Q: What does BLYP give for rock-salt zirconium monosulfide?
A: The electronic density of states near the Fermi level (within about 0.2 eV) is 0.723 states/eV per atom and the mean magnitude of the group velocity on the Fermi surface is 7.454 10⁵ m/s.

Task: estimate the PBE+D3(BJ) result for LiAuO (space group Fddd, No. 70).
Answer: E_f -0.97 eV/atom

Q: What does PBEsol give for WCoGe (space group P-62m, No. 189) (-3% biaxial strain in (10-10), no Poisson relaxation)?
A: The net spin moment is 0.00 μB per atom.

Q: What does revPBE give for RbLuPI (space group R3m, No. 160) (at 4 GPa) (remark: doubtful)?
A: The hole effective mass (harmonic mean over directions) is 0.893 m0.

Q: What does optB86b-vdW give for LuMn4Al8 (space group I4/mmm) (at 2 GPa)?
A: The electronic density of states near the Fermi level (within about 0.4 eV) is 0.646 states/eV per atom.

Task: estimate the PBEsol result for CaZrCo4Si4 (space group C2/m, No. 12) (remark: doubtful: the average over energy may be far from the value at the Fermi level itself, and can even change the other way).
Answer: electronic density of states near the Fermi level (within about 0.2 eV) 0.548 states/eV per atom

Task: estimate the LDA result for Ti3GeO4 (space group Imm2, No. 44) (remark: doubtful: it includes the strain energy of another functional's geometry).
Answer: E_f -2.59 eV/atom

Task: estimate the PBEsol result for Ga3ScO6 (space group R32) (remark: doubtful).
Answer: hole effective mass (harmonic mean over directions) 3.008 m0

Task: estimate the PBEsol result for iron monosilicide (FeSi) (space group F-43m, No. 216).
Answer: density 4.197 g/cc, mean nearest-neighbour distance 2.209 Å, lattice parameter a 5.102 Å and minimum Fe–neighbor distance d_min 2.209 Å
Experimentally, FeSi (P213) has a density of 6.1 g/cm³.

Task: estimate the PBE+U result for Sr3IrMnO7 (space group I4mm).
Answer: lattice parameter a 3.926 Å and length of lattice vector c 20.65 Å

Q: What does SevenNet-0 (machine-learned potential) give for AuGaCl4 (space group C2/m, No. 12) (remark: doubtful: it includes the strain energy of another functional's geometry)?
A: The E_f is -0.68 eV/atom.

Task: estimate the PBEsol result for NiAl6 (space group Cmcm).
Answer: density 3.454 g/cc, mean nearest-neighbour distance 2.504 Å, lattice parameter a 7.491 Å, b 6.329 Å, length of lattice vector c 8.948 Å and average nearest-neighbor distance at the 10-coordinate Ni site 2.557 Å

Q: What does PET-OMAD-S (machine-learned potential) give for TlLuS2 (space group R-3m, No. 166)?
A: The cell volume per atom is 23.8 Å³/atom.

Task: estimate the HSE03 result for α-beryllium chloride (space group Ibam, No. 72).
Answer: calculated electronic band gap 7.64 eV

Q: What does PBEsol give for In2GaAlO6 (space group P-6m2)?
A: The elastic constant C13 is 136.0 GPa, the elastic constant C33 is 298.2 GPa, the elastic constant C44 is 101.9 GPa, the isotropic Poisson ratio (VRH) is 0.310, the v_L (polycrystal) is 6.971 km s⁻¹ and the v_t (polycrystal) is 3.656 km s⁻¹.

Task: estimate the SevenNet-l3i5 (machine-learned potential) result for Cu2CdZnO4 (space group P4/mmm, No. 123).
Answer: cell volume per atom 10.8 Å³/atom

Q: What does revTPSS give for HfZrO4 (space group P-4m2)?
A: The effective mass of electrons is 0.83 m0.

Task: estimate the PBE result for Co2Te3 (space group R-3).
Answer: cell volume per atom 20.8 Å³/atom

Q: What does PET-MAD-S 1.6+D3(BJ) (machine-learned potential) give for MoSSe (space group P63mc) (+0.75% biaxial strain in the (0001) plane)?
A: The elastic strain energy is 1.479 meV/atom and the average in-plane normal stress (+ tensile, − compressive) is 1.622 GPa.

Q: What does r²SCAN give for Na6S5O (space group P3, No. 143) (remark: doubtful)?
A: The hole effective mass (harmonic mean over directions) is 2.347 m0.

Q: What does LAK give for MoCo3GeSi3 (space group R3, No. 146)?
A: The calculated electronic band gap is 0.00 eV.

Task: estimate the LDA result for hafnium monosilicide (HfSi) (space group Cmmm, No. 65) (remark: without LO-TO splitting).
Answer: highest optical phonon frequency at Γ 322 cm-1

Q: What does PET-OMat-S (machine-learned potential) give for WMoC2 (space group P63/mmc) (+1.5% biaxial strain in the (0001) plane, other dimensions held)?
A: The elastic strain energy is 11.56 meV/atom and the average in-plane normal stress (+ tensile, − compressive) is 11.31 GPa.

Q: What does MACE-MPA-0 (machine-learned potential) give for InGaP2 (space group P3m1, No. 156) (ε_biax = -1.5% in the (10-10) plane)?
A: The elastic strain energy is 4.442 meV/atom and the average in-plane normal stress (+ tensile, − compressive) is -2.017 GPa.

Q: What does MACE-MPA-0 (machine-learned potential) give for MnFe2Co9 (space group P4/mmm, No. 123)?
A: The cell volume per atom is 11.3 Å³/atom.

Task: estimate the PBE result for CoNi5Al6 (space group P2/m, No. 10) (ε_biax = -0.8% in the (001) plane).
Answer: lattice parameter a 6.382 Å, b 2.874 Å, length of lattice vector c 8.187 Å, density 5.955 g/cc, mean nearest-neighbour distance 2.484 Å and minimum first-shell coordination distance d_min of Co 2.471 Å

Q: What does PBEsol give for ZrHfSiGe (space group Pmm2, No. 25)?
A: The cell volume per atom is 18.0 Å³/atom.

Task: estimate the PBE result for MnCuCoNi5 (space group Pmmm, No. 47) (remark: doubtful: it includes the strain energy of another functional's geometry).
Answer: E_f 0.00 eV/atom

Task: estimate the PBE result for Pt2GeSi (space group Pmn2_1, No. 31) (ε_biax = +1.5% in the (001) plane).
Answer: calculated electronic band gap 0.00 eV

Q: What does PBE give for LaYSc2O6 (space group R32, No. 155)?
A: The cell volume per atom is 13.2 Å³/atom.

Task: estimate the PBEsol result for Zn4S3Se (space group P3m1, No. 156) (uniaxially strained by -1% along [11-20]).
Answer: effective mass of electrons 0.15 m0

Q: What does PBEsol give for Ta4BC (space group I422, No. 97)?
A: The cell volume per atom is 13.0 Å³/atom.